{"compound": "surface dissociation step SiFI2* + * → SiI2* + F* on Ni/Si-terminated NiSi(111)", "method": "harmonic transition-state theory on RPBE//rev-vdW-DF2", "remark": "no saddle was found on the path", "200 °C forward rate constant, log10(k/s⁻¹)": 8.8, "300 °C forward rate constant, log10(k/s⁻¹)": 9.6, "400 °C forward rate constant, log10(k/s⁻¹)": 10.2}